When Na₄Cu₂Ti₂S₇Cl (P3m1) (far configuration) is calculated with DFT-PBE (remark: doubtful), the density of states N(E) averaged over approximately EF ± 0.4 eV is 0.361 states/eV per atom.

When scandium on the zirconium site (Sc_Zr) in ordered Hf₀.₇₅Zr₀.₂₅C (Pmmm) (site fraction 1/4) is calculated with DFT-PBE, the density of states N(E) averaged over approximately EF ± 0.4 eV is 0.157 states/eV per atom.

We ran AM05 on Ta₂WPtSi₄ (Pm) and found that its density of states N(E) averaged over approximately EF ± 0.4 eV is 0.553 states/eV per atom.

When Si₄C₃Ge (P4̄m2) is calculated with DFT-r2SCAN, the density of states N(E) averaged over approximately EF ± 0.4 eV is 0.151 states/eV per atom.

When LaPt5 (P6/mmm) is calculated with RPBE, the density of states N(E) averaged over approximately EF ± 0.4 eV is 0.685 states/eV per atom.

When a neutral hydrogen interstitial defect (Hᵢ) in Ta₃TiSi₈ (C222) (24 atoms/cell) is calculated with LAK, the density of states N(E) averaged over approximately EF ± 0.4 eV is 0.264 states/eV per atom.

When F substituting for O in Ga2CO (R3m) (1 in 7) is calculated with DFT-PBEsol, the density of states N(E) averaged over approximately EF ± 0.4 eV is 0.106 states/eV per atom.

We ran TPSS on Ti substituting for V in C40 VSi2 (P6422) (16.7% Ti) and found that its density of states N(E) averaged over approximately EF ± 0.4 eV is 0.412 states/eV per atom.

We ran rVV10 on phosphorus on the selenium site (P_Se) (site 1 of 2) in alpha-gold monoselenide (C2/m) (site fraction 1/12) and found that its density of states N(E) averaged over approximately EF ± 0.4 eV is 0.266 states/eV per atom.

When a neutral vanadium-on-tantalum antisite defect in TaVC (P3m1) (27 atoms/cell) is calculated with DFT-PBEsol, the density of states N(E) averaged over approximately EF ± 0.4 eV is 0.539 states/eV per atom.

When a neutral bismuth self-interstitial (Biᵢ) in NiAs-type platinum monobismuthide (32 atoms/cell) is calculated with DFT-PBEsol, the density of states N(E) averaged over approximately EF ± 0.4 eV is 0.476 states/eV per atom.

We ran DFT-PBEsol on a neutral carbon-on-nitrogen antisite defect (C_N) (site 2 of 2) in Ti₄CN₃ (R3̄m) (32 atoms/cell) and found that its density of states N(E) averaged over approximately EF ± 0.4 eV is 0.344 states/eV per atom.

We ran rev-vdW-DF2 on P substituting for Te (next to 3 Ge and 3 Sb) in Ge2SbGaTe5 (P3m1) (20% P) and found that its density of states N(E) averaged over approximately EF ± 0.4 eV is 0.403 states/eV per atom.

When 211 MAX phase vanadium aluminum carbide is calculated with DFT-PBEsol, the density of states N(E) averaged over approximately EF ± 0.4 eV is 0.547 states/eV per atom.

We ran DFT-r2SCAN on a neutral carbon-on-silicon antisite defect (C_Si) (site 7 of 7) in CSi₇ (P1) (-0.75% biaxial strain in the (001) plane of the ordered structure, 32-atom supercell) and found that its density of states N(E) averaged over approximately EF ± 0.4 eV is 0.061 states/eV per atom.

We ran DFT-r2SCAN on aluminum on the copper site (Al_Cu) in Ni₂Cu₂N (P4/mmm) (Al doping level: 25%) and found that its density of states N(E) averaged over approximately EF ± 0.4 eV is 0.421 states/eV per atom.

We ran PBE+U on cubic potassium hexafluorochromate(IV) (remark: doubtful) and found that its density of states N(E) averaged over approximately EF ± 0.4 eV is 0.420 states/eV per atom and its spin polarization near EF is 100 %.

We ran r²SCAN+D3(BJ) on arsenic on the tellurium site (As_Te) (site 2 of 6) in InSb₃Te₆ (R3m) (site fraction 1/24) (remark: doubtful) and found that its density of states N(E) averaged over approximately EF ± 0.4 eV is 0.146 states/eV per atom.

We ran DFT-r2SCAN on nitrogen on the oxygen site (N_O) in Sr₂VReO₆ (Fm3̄m) (N doping level: 16.7%) and found that its density of states N(E) averaged over approximately EF ± 0.4 eV is 0.356 states/eV per atom.

We ran DFT-r2SCAN on Zr substituting for Nb (site 1 of 4) in TaNb4N5 (Amm2) (25% Zr) and found that its density of states N(E) averaged over approximately EF ± 0.4 eV is 0.276 states/eV per atom.

When Zr₅Al₂C₃ (C2/m) is calculated with DFT-PBE, the density of states N(E) averaged over approximately EF ± 0.4 eV is 0.347 states/eV per atom.

We ran DFT-r2SCAN on Si substituting for B in calcite-type FeBO3 (R-3c) (25% Si) (remark: not the ground state; doubtful: two programs disagree under PBEsol) and found that its density of states N(E) averaged over approximately EF ± 0.4 eV is 0.444 states/eV per atom and its spin polarization near EF is -100 %.

When Ti₂ZrNbGe₂Si₆ (C222) is calculated with r²SCAN+D3(BJ)-ATM, the density of states N(E) averaged over approximately EF ± 0.4 eV is 0.275 states/eV per atom and the excess enthalpy over a mechanical mixture of C222 TiNbGeSi₃ and C222 TiZrGeSi₃ is -2.834 meV atom⁻¹.

We ran DFT-PBEsol on Ag₂Al₅ (R3̄m) and found that its density of states N(E) averaged over approximately EF ± 0.4 eV is 0.329 states/eV per atom.